Computed values

Crystal  Space group  Method  Remark  Result
HgInSbSe  R3m  SevenNet-l3i5 (machine-learned potential)  without LO-TO splitting  highest-frequency Γ mode without LO–TO splitting 189 1/cm
BaLaNiSbO₆  Cm  r²SCAN  -  volume 13.0 Å^3/atom